Calculated properties

| Formula | Space group | System | Functional | Remark | Defect formation energy [eV] |
|---|---|---|---|---|---|
| In5Ga2As7 | No. 160 | Vac_As (q = 0) (site 3 of 7), supercell size: 42 atoms, reference: pure elements | HSE06 hybrid DFT | doubtful: it includes the strain energy of another functional's geometry | 3.0 |
| Au4Ag3Al | No. 123 | Ag_Au (q = 0) (13-fold site), supercell size: 32 atoms, reference: pure elements | r2SCAN meta-GGA | - | 0.3 |
| TiWN2 | No. 156 | Vac_N (q = 0) (next to 3 Ti and 1 W), supercell size: 32 atoms, reference: pure elements | DFT (PBEsol) | - | 2.5 |
| Y4Zn3Ga | No. 166 | Vac_Y (q = 0) (next to 3 Ga and 5 Zn), supercell size: 32 atoms, reference: pure elements | PET-OMAD-S (machine-learned potential) | - | 2.2 |
| ZrFe3Ge2 | No. 194 | Vac_Ge (q = 0), supercell size: 36 atoms, reference: pure elements | r²SCAN+rVV10 | - | 2.0 |
| In3Se2 | No. 166 | Se_In (q = 0) (next to 3 In and 3 Se), In-rich limit, 35-atom supercell | r²SCAN+D3(BJ)-ATM | doubtful: it includes the strain energy of another functional's geometry | 1.5 |
| Zr2PbO2 | No. 139 | Vac_Pb (q = 0), supercell size: 25 atoms, reference: pure elements | r²SCAN+rVV10 | - | 1.8 |
| TiFeCoGa | F-43m | neutral Fe-on-Co antisite, 32-atom cell, from the pure elements | r2SCAN meta-GGA | - | 0.7 |
| Sr2CaCu2 | No. 127 | Sr_Ca (q = 0), supercell size: 30 atoms, reference: pure elements | HSE06 hybrid DFT | doubtful: it includes the strain energy of another functional's geometry | 0.2 |
| ZrSHCl | No. 160 | Vac_Zr (q = 0), supercell size: 28 atoms, reference: pure elements | rev-vdW-DF2 | - | 6.1 |
| Pd3Al | P4/mbm | neutral H interstitial, 32-atom cell, Al-rich | PET-OMat-S (machine-learned potential) | - | -0.3 |
| Y2Sc2Ge2N | No. 139 | Y_Sc (q = 0), supercell size: 35 atoms, reference: pure elements | DFT (PBEsol) | - | 0.9 |
| Sc3PdGa5 | No. 157 | Ga_i (q = 0), supercell size: 27 atoms, reference: pure elements | r²SCAN+D3(BJ)-ATM | - | 3.4 |
| NaTi2O4 | No. 227 | N_i (q = 0), supercell size: 28 atoms, reference: pure elements | DFT (PBEsol) | - | 2.5 |
| NaCuMnSe2 | No. 8 | Se_i (q = 0), supercell size: 30 atoms, reference: pure elements | MACE-MPA-0 (machine-learned potential) | - | 1.5 |
| SrLaRu2Si2 | No. 99 | Ru_La (q = 0), supercell size: 24 atoms, reference: pure elements | DFT-LDA | doubtful: it includes the strain energy of another functional's geometry | 4.4 |
| Zn6SeTe5 | Pm | neutral Zn-on-Te antisite (site 5 of 5), 24-atom cell, from the pure elements | r2SCAN meta-GGA | - | 3.6 |
| Mn2AlSi | No. 123 | Vac_Al (q = 0), supercell size: 32 atoms, reference: pure elements | DFT (PBEsol) | - | 2.4 |
| YSc4In3N8 | No. 6 | Y_In (q = 0) (site 2 of 3), supercell size: 32 atoms, reference: pure elements | PET-OMat-S (machine-learned potential) | - | -4.1 |
| Pt2Cu3Al4 | No. 10 | B_i (q = 0), supercell size: 36 atoms, reference: pure elements | SG4 | doubtful: it includes the strain energy of another functional's geometry | 0.5 |
| Hf6CN5 | P2/m | neutral C-on-N antisite (site 3 of 3), 24-atom cell, from the pure elements | r²SCAN+rVV10 | doubtful: it includes the strain energy of another functional's geometry | 1.4 |
| ZnAl | No. 129 | Zn_Al (q = 0), Zn-rich limit, 32-atom supercell | MACE-MPA-0 (machine-learned potential) | - | 0.1 |
| LaAuOS | No. 67 | La_Au (q = 0), supercell size: 32 atoms, reference: pure elements | DFT (PBEsol) | - | -1.5 |
| W3MoS3Te5 | P1 | neutral W vacancy (site 1 of 3), 24-atom cell, from the pure elements | r²SCAN+rVV10 | - | 3.0 |
| Rb2OsO2F4 | No. 12 | Vac_Rb (q = 0), supercell size: 36 atoms, reference: pure elements | DFT (PBEsol) | - | 4.0 |
| Sc6IrAg5 | No. 12 | Sc_Ag (q = 0) (site 2 of 3), supercell size: 36 atoms, reference: pure elements | DFT (PBEsol) | - | 1.2 |
| La2Mn3ZnGe4 | No. 115 | Ge_Mn (q = 0) (site 3 of 3), supercell size: 30 atoms, reference: pure elements | PET-OMat-S (machine-learned potential) | - | 0.8 |
| Hf6O | No. 148 | Vac_O (q = 0), O-rich limit, 28-atom supercell | r2SCAN meta-GGA | doubtful | 6.2 |
| InGa5AlAs7 | No. 160 | Vac_Ga (q = 0) (site 1 of 5), supercell size: 42 atoms, reference: pure elements | AM05 | doubtful: it includes the strain energy of another functional's geometry | 3.4 |
| BaSi2 | P4332 | neutral Si vacancy, 48-atom cell, Ba-rich | PET-OMat-S+D3(BJ) (machine-learned potential) | - | 0.1 |
| Ru3IrCu2Al6 | No. 99 | Vac_Al (q = 0) (site 5 of 6), supercell size: 48 atoms, reference: pure elements | r2SCAN meta-GGA | - | 1.4 |
| AuAg5Te8 | No. 82 | Vac_Ag (q = 0) (next to 4 Te), supercell size: 28 atoms, reference: pure elements | HSE06 hybrid DFT | doubtful: it includes the strain energy of another functional's geometry | 0.9 |